When YZr3N4 [Cmmm] (spin-orbit: if heavy) is calculated with r²SCAN, the phonon-limited resistivity at 300 K along the best direction is 17.21 μΩ cm, the ratio of the highest to the lowest resistivity by direction is 1.05, the phonon-limited resistivity at 77 K by Ziman's formula in r2SCAN, with any correction for spin-orbit coupling is 1.54 μΩ cm, the rise of the phonon-limited resistivity with temperature at 300 K in r2SCAN, with any correction for spin-orbit coupling is 0.434 % per K, the Drude lifetime of the electrons at 300 K in r2SCAN, with any correction for spin-orbit coupling is 6.0 fs and the plasma energy in r2SCAN, with any correction for spin-orbit coupling is 6.81 eV.
We ran GGA-PBEsol on Y2Rh3Sn5 [Cmc2_1, no. 36] and found that its phonon-limited resistivity at 300 K along the best direction is 18.91 μΩ cm, its ratio of the highest to the lowest resistivity by direction is 9.26, its phonon-limited resistivity at 77 K by Ziman's formula is 7.89 μΩ cm, its rise of the phonon-limited resistivity with temperature at 300 K is 0.350 % per K, its Drude lifetime of the electrons at 300 K is 12.0 fs and its plasma energy in PBEsol is 3.12 eV.
When AlB2-type scandium diboride (spin-orbit: if heavy) is calculated with r²SCAN, the phonon-limited resistivity at 300 K along the best direction is 8.37 μΩ cm, the ratio of the highest to the lowest resistivity by direction is 1.11, the phonon-limited resistivity at 77 K by Ziman's formula in r2SCAN, with any correction for spin-orbit coupling is 0.22 μΩ cm, the rise of the phonon-limited resistivity with temperature at 300 K in r2SCAN, with any correction for spin-orbit coupling is 0.556 % per K, the Drude lifetime of the electrons at 300 K in r2SCAN, with any correction for spin-orbit coupling is 18.2 fs and the plasma energy in r2SCAN, with any correction for spin-orbit coupling is 5.57 eV.
We ran r²SCAN on HoMgIn [P-62m, no. 189] and found that its phonon-limited resistivity at 300 K along the best direction is 19.44 μΩ cm.
When YB2C2 [P4/mbm, no. 127] is calculated with GGA-PBEsol, the phonon-limited resistivity at 300 K along the best direction is 14.58 μΩ cm, the ratio of the highest to the lowest resistivity by direction is 1.02, the phonon-limited resistivity at 77 K by Ziman's formula is 1.00 μΩ cm, the rise of the phonon-limited resistivity with temperature at 300 K is 0.476 % per K, the Drude lifetime of the electrons at 300 K is 12.3 fs and the plasma energy in PBEsol is 5.19 eV.
When Ti3B3N [Cmcm, no. 63] is calculated with r²SCAN, the phonon-limited resistivity at 300 K along the best direction is 31.83 μΩ cm.
We ran GGA-PBEsol on Sc5Al4 [P6_3/mcm, no. 193] and found that its phonon-limited resistivity at 300 K along the best direction is 73.20 μΩ cm, its ratio of the highest to the lowest resistivity by direction is 3.46, its phonon-limited resistivity at 77 K by Ziman's formula is 21.05 μΩ cm, its rise of the phonon-limited resistivity with temperature at 300 K is 0.368 % per K, its Drude lifetime of the electrons at 300 K is 10.0 fs and its plasma energy in PBEsol is 1.87 eV.
We ran r²SCAN on Nd2NiSb4 [P-4m2, no. 115] and found that its phonon-limited resistivity at 300 K along the best direction is 22.74 μΩ cm.
We ran GGA-PBEsol on Mo2C (molybdenum hemicarbide) [P-31m, no. 162] and found that its phonon-limited resistivity at 300 K along the best direction is 40.07 μΩ cm, its ratio of the highest to the lowest resistivity by direction is 1.08, its phonon-limited resistivity at 77 K by Ziman's formula is 5.27 μΩ cm, its rise of the phonon-limited resistivity with temperature at 300 K is 0.395 % per K, its Drude lifetime of the electrons at 300 K is 5.5 fs and its plasma energy in PBEsol is 4.64 eV.